Calculated properties

## zinc-blende AlP (F-43m), Sb on Al's site, charge +2
HSE06 (partly with r2SCAN force constants) + T-matrix results
remark: not checked against measurements; the defect's scattering is probably a little low; a weak resonance can come from the cell's size
resonant phonon-scattering frequency: 2.7 THz

## H-terminated Si(001)-(2×1), band of the wag of GeH2 bonded to two Si (mixed with the twist of GeH2 bonded to two Si; one mode per cell) at the reacting site before the step H* + H* → H2(g) (with both atoms from the first of two neighbouring top atoms that aren't dimerised (SiH-H and GeH-H); each site atom also has an outer H), cell area 2.4 nm²
rev-vdW-DF2 results
harmonic wavenumber: 559 cm-1